Simulation summary

Cl substituting for O (next to 2 Ta and 1 W) in WTaO4 (P-421m) (1 in 16) was studied in LDA (remark: doubtful: it includes the strain energy of another functional's geometry), where its energy of substitution equals 3.58 eV.
Within PET-OMAD-S+D3(BJ) (machine-learned potential), Y incorporated on the Mg sublattice (Y_Mg) (site 1 of 2) in ordered Mg₀.₅Zn₀.₅O (#160) (substitution level 1/8) is found to have an energy of substitution of -0.65 eV.
Al incorporated on the Ge sublattice (Al_Ge) (next to 3 C) in Ge₃C (#160) (substitution level 1/21) was studied in PET-MAD-S 1.6 (machine-learned potential), where its energy of substitution equals -1.46 eV.
Within RPBE, Si substituting for Ga in zinc-blende GaN (F-43m) (1 in 16) (remark: doubtful: it includes the strain energy of another functional's geometry) is found to have an energy of substitution of -0.27 eV.
S incorporated on the Cl sublattice (S_Cl) in YOCl (#129) (1-in-8 doping, with -1.5% equibiaxial strain parallel to (001)) was studied in revTPSS (remark: doubtful: it includes the strain energy of another functional's geometry), where its energy of substitution equals 2.69 eV.
Within GGA-PBEsol, Mg substituting for Ga (site 1 of 3) in InGa3O6 (R3) (1 in 12) is found to have an energy of substitution of 0.20 eV.
Te incorporated on the Se sublattice (Te_Se) (site 1 of 3) in ordered PtS₀.₅Se₁.₅ (#156) (substitution level 1/12) was studied in optB88-vdW (remark: doubtful: it includes the strain energy of another functional's geometry), where its energy of substitution equals 0.24 eV.
Within r2SCAN+D3(BJ)-ATM, O incorporated on the N sublattice (O_N) (site 1 of 6) in In₂Al₃YN₆ (#156) (substitution level 1/24) is found to have an energy of substitution of -2.44 eV.
Pb incorporated on the Ca sublattice (Pb_Ca) in NiCa₂H₄ (#65) (substitution level 1/8) was studied in RPBE (remark: doubtful: it includes the strain energy of another functional's geometry), where its energy of substitution equals 1.28 eV.
Within PET-OMat-S+D3(BJ) (machine-learned potential), Cs incorporated on the K sublattice (Cs_K) in perovskite MgKF₃ (#221) (substitution level 1/7) is found to have an energy of substitution of 0.68 eV.
Within PET-OMat-S (machine-learned potential), In incorporated on the Sn sublattice (In_Sn) in stannite SnZnCu₂Se₄ (substitution level 1/4) is found to have an energy of substitution of -0.40 eV.
Within GGA-PBEsol, B substituting for Si (site 10 of 11) in GeSi15 (Amm2) (1 in 30) is found to have an energy of substitution of 0.77 eV.
Within MACE-MPA-0 (machine-learned potential), As substituting for Te (site 5 of 6) in Hg2ZnTe3 (P1) (1 in 12) is found to have an energy of substitution of 0.71 eV.
P incorporated on the C sublattice (P_C) (site 2 of 3) in NbTa₃C₃ (#160) (substitution level 1/12) was studied in GGA-PBEsol, where its energy of substitution equals 1.96 eV.
Within GGA-PBEsol, Ti substituting for Ga in Ga2AlN3 (Immm) (1 in 10) is found to have an energy of substitution of -2.03 eV.
As incorporated on the Se sublattice (As_Se) (site 3 of 3) in WMoSSe₃ (#156) (substitution level 1/12) was studied in MACE-MPA-0+D3(BJ) (machine-learned potential), where its energy of substitution equals 1.19 eV.